Calculated properties

PBEsol run on SrCd, (110) slab, thickness ≈ 11 Å, Ca substituted for the outermost Sr finished: electron work function = 3.04 eV
PBE+D3(BJ) run on TiSTe (P3m1), two-dimensional crystal, 3 ML finished: electronic density of states near the Fermi level (within about 0.2 eV) = 0.439 states/eV per atom
RPBE run on lanthanum copper oxyselenide (P4/nmm), (100) slab, 8.0 Å thin film finished: E_vac − E_VBM = 3.36 eV
PBEsol run on ordered Ge0.75Si0.25O2 (P2/m) finished: enthalpy of formation = -1.99 eV/atom
PBE run on Hf2ZrS3Se3, neutral V_S center (next to 2 Hf and 1 Zr) in a sheet, simulation box of 27 atoms finished: computed largest Eg near the Fermi energy = 0.949 eV, computed ε(lowest unoccupied) − ε(highest occupied) = 0.000 eV
PBEsol run on CoCuSn2 (P-3m1), neutral Cu_Co center, simulation box of 36 atoms finished: mean outward displacement of first-shell atoms from the defect site = 0.057 Å, maximum atomic displacement in the host lattice = 0.086 Å
HSE06@PBE run on Mg5ZnO6 (P31m) finished: computed energy gap = 4.56 eV
PBE run on SrNbRu2Si2 (P4mm) finished: electronic density of states near the Fermi level (within about 0.4 eV) = 0.775 states/eV per atom
PBE run on elemental ruthenium (Fm-3m), (110) slab, 5.3 Å thin film (remark: doubtful: it includes the strain energy of another functional's geometry) finished: E_surf = 2.82 J/m²
PBE run on TaNb5P6 (Imm2), (010) slab, 10.0 Å thin film finished: E_surf = 2.64 J/m²
PBEsol run on Sc2O3 (P-3m1), (11-20) surface, 10.1 Å film finished: E_surf = 1.62 J/m²
PET-OMAD-S (machine-learned potential) run on WMoGe2Si2 (Cmmm), (100) slab, 7.0 Å thin film finished: E_surf = 1.91 J/m²